Simulation summary

When an adsorbed Ir monomer on Cu(100) stretched biaxially by 1.5% is calculated with RPBE (remark: the same calculation in r2SCAN+rVV10 missed its lab check on metal adatoms), the adatom adsorption energy E_ads (gas-phase atom as zero, negative if bound) is -4.350 eV.

When a single Mo adatom on the Co_0.75Ag_0.25 top layer of Co(0001) is calculated with RPBE (remark: the same calculation in r2SCAN+rVV10 missed its lab check on metal adatoms; functionals disagree on its spin; the added element's arrangement is assumed), the adatom adsorption energy E_ads (gas-phase atom as zero, negative if bound) is -3.715 eV.

We ran DFT-PBEsol on a single Ir adatom on Ta(110) under 1.5% of biaxial compression (remark: the same calculation in r2SCAN+rVV10 missed its lab check on metal adatoms) and found that its adatom adsorption energy E_ads (gas-phase atom as zero, negative if bound) is -8.944 eV.

We ran r2SCAN+rVV10 on a single Au adatom on bare β-Mo2N(001) (remark: this method missed its lab check on metal adatoms; the slab's magnetism may be an artefact) and found that its adatom adsorption energy E_ads (gas-phase atom as zero, negative if bound) is -3.983 eV.

When a lone copper adatom on a pseudomorphic Ir monolayer film on Ru(0001) is calculated with RPBE (remark: the same calculation in r2SCAN+rVV10 missed its lab check on metal adatoms; the added element's arrangement is assumed), the adatom adsorption energy E_ads (gas-phase atom as zero, negative if bound) is -2.694 eV.

When a single Mg atom adsorbed on Mo(110) is calculated with r2SCAN+rVV10 (remark: this method missed its lab check on metal adatoms), the adatom adsorption energy E_ads (gas-phase atom as zero, negative if bound) is -2.307 eV.

When a single Co atom adsorbed on Os(0001) is calculated with DFT-PBEsol (remark: the same calculation in r2SCAN+rVV10 missed its lab check on metal adatoms), the adatom adsorption energy E_ads (gas-phase atom as zero, negative if bound) is -5.104 eV.

When a lone ruthenium adatom on a pseudomorphic Ag monolayer film on Pt(111) is calculated with DFT-PBEsol (remark: the same calculation in r2SCAN+rVV10 missed its lab check on metal adatoms; the added element's arrangement is assumed), the adatom adsorption energy E_ads (gas-phase atom as zero, negative if bound) is -3.231 eV.